{"compound": "monoclinic PdNiY2", "space_group": "P21/m", "method": "r2SCAN", "formation energy [eV per atom]": -0.6}
{"compound": "orthorhombic Co4Zr3Ge2Si2", "space_group": "Immm", "method": "r2SCAN", "formation energy [eV per atom]": -0.7}
{"compound": "cubic CeB6 (cerium hexaboride)", "space_group": "Pm-3m", "experiment": "formation enthalpy = -351.6 kJ/mol (298 K)", "method": "r2SCAN", "formation energy [eV per atom]": -0.6}
{"compound": "tetragonal CeCs2Se2I2", "space_group": "I4/mmm", "method": "r2SCAN+rVV10", "formation energy [eV per atom]": -1.7}
{"compound": "K(HF)(H2PO4)", "space_group": "P21/c", "method": "r2SCAN", "formation energy [eV per atom]": -1.9}
{"compound": "cubic ordered Ba0.5Sr0.5B6", "space_group": "Fm-3m", "method": "r2SCAN", "formation energy [eV per atom]": -0.5}
{"compound": "orthorhombic AgMg5Ca6", "space_group": "Cmmm", "method": "r2SCAN", "formation energy [eV per atom]": -0.1}
{"compound": "Ca2Cu3Ga4Al", "space_group": "P-4m2", "method": "r2SCAN", "formation energy [eV per atom]": -0.4}